{"formula": "BrTeTl3", "sg": "#12", "xc": "DFT (r2SCAN)", "computed E_g [eV]": 0.75}
{"formula": "AlMn2V", "sg": "#139", "xc": "PBEsol+DMFT", "computed E_g [eV]": 0.00}
{"formula": "AlN", "sg": "P42/mnm", "case": "+2% biaxial strain in the (110) plane, other dimensions held", "experimental value": "unstrained AlN (P63mc): band gap = 6.02 eV", "xc": "hybrid DFT (HSE06)", "computed E_g [eV]": 4.88}
{"formula": "BaBeSiO4", "sg": "Cm", "xc": "CAM-B3LYP", "computed E_g [eV]": 9.34}
{"formula": "Mg5Te6Zn", "sg": "#162", "xc": "r2SCAN+SOC", "remark": "doubtful: the gap is so narrow that the bands may be crossed or inverted", "computed E_g [eV]": 0.08}
{"formula": "Er2SbO2", "sg": "I4/mmm", "case": "on the lattice of La2SbO2", "xc": "hybrid DFT (HSE06)", "computed E_g [eV]": 0.00}
{"formula": "CGe7", "sg": "#25", "xc": "DFT (r2SCAN)", "computed E_g [eV]": 0.00}
{"formula": "Ag2S2Se2SiZn", "sg": "#5", "xc": "MS-PBEl", "computed E_g [eV]": 1.54}